Calculated properties

TM predicts that a (100) slab of Sr2ZnNAs (space group P2_1/m, no. 11) (slab thickness = 19.5 Å) has an E_vac − E_VBM of 2.15 eV.

MS1 predicts that the (110) surface of MgSnN2 (space group I-42d) (6.8 Å film) has an E_vac − E_VBM of 5.21 eV.

r2SCAN+D3(BJ)-ATM predicts that a (11-20) slab of KAsF6 (space group R-3m, no. 166) (slab thickness = 7.5 Å) has an E_vac − E_VBM of 10.08 eV.

WC gives a (010) slab of Al2O3 (space group P2_1/c, no. 14) (slab thickness = 12.0 Å) an E_vac − E_VBM of 7.31 eV.

N12 predicts that a (010) slab of NbVO5 (space group P2_1/m, no. 11) (slab thickness = 7.4 Å) has an E_vac − E_VBM of 6.89 eV.

r2SCAN+D3(BJ) predicts that a sheet of WMo4S5Se5 (space group Cm, no. 8) (1 monolayer) (remark: doubtful) has an E_vac − E_VBM of 5.82 eV.

HSE06 predicts that a sheet of SnZnS2 (remark: doubtful) has an E_vac − E_VBM of 6.39 eV.

HSE06@PBE predicts that a sheet of ordered SnSe1.5S0.5 has an E_vac − E_VBM of 6.60 eV.

HSE06 gives a (010) slab of ZnVO3 (space group Cmcm, no. 63) (slab thickness = 5.1 Å) an E_vac − E_VBM of 7.05 eV.

vdW-DF2 gives a sheet of Mg2CoBr6 (space group P-31m, no. 162) (2-layer) an E_vac − E_VBM of 6.27 eV.

r2SCAN+D3(BJ) predicts that a sheet of Zr3Ti2S10 (space group C2/m) (2 layers) (remark: doubtful) has an E_vac − E_VBM of 6.48 eV.

optPBE-vdW gives a sheet of AgGaP2Se6 (space group P-31c, no. 163) (2-layer) an E_vac − E_VBM of 5.66 eV.

MS1 gives a (001) slab of tetragonal scheelite LuNbO4 (slab thickness = 5.4 Å) an E_vac − E_VBM of 7.48 eV.

PBEsol gives a (010) slab of K5AuCl4 (space group C2/m, no. 12) (slab thickness = 8.9 Å) an E_vac − E_VBM of 4.96 eV.

WC gives a (010) slab of Sc2Te3 (space group P2_1/m, no. 11) (slab thickness = 4.1 Å) an E_vac − E_VBM of 5.60 eV.

PBEsol predicts that a (11-20) slab of SrBeSbH (space group P3m1, no. 156) (slab thickness = 12.6 Å) has an E_vac − E_VBM of 4.32 eV.